First-principles data

HSE06 gives KEuHfMoO6 (F-43m) (remark: doubtful) a maximum spin magnetic moment on a single atom of 6.856 μB.